With DFT (PBEsol), we obtain for Sc4AsSe4 [I4/m, No. 87] a mean atomic volume of 21.5 Å³/atom. With DFT-LDA, we obtain for the (001) surface of SnF3 [Fm-3m] (8.7 Å film) an ionization potential (IP) of 8.38 eV. With MACE-MPA-0 (machine-learned potential), we obtain for Mo2CoNi3Si6 [Pm, No. 6] a transverse wave speed cT in a polycrystalline solid of 3.068 km/s and a θD from the mean sound velocity of 430.1 K. With DFT (PBEsol), we obtain for a (110) slab of Ti3Cu2 [I4/mmm, No. 139] (8.7 Å film) a density of states N(E) averaged over approximately EF ± 0.2 eV of 1.019 states/eV per atom.